Calculated properties

An isolated 0.68 nm thick (11-20) slab of Ru (P6_3/mmc) (5 atomic layers, 300 K, current along [1-100]) was studied in DFT-r2SCAN (remark: not checked against measurements; magnetic here, unlike the bulk, perhaps spuriously; functionals differ widely on its moments), where its Sharvin conductance per unit width with EF shifted by -0.2 eV equals 6.48 G₀/nm, its Sharvin conductance per unit width with EF shifted by -0.1 eV equals 5.93 G₀/nm, its Sharvin conductance per unit width with EF shifted by +0.1 eV equals 6.86 G₀/nm and its Sharvin conductance per unit width with EF shifted by +0.2 eV equals 8.23 G₀/nm.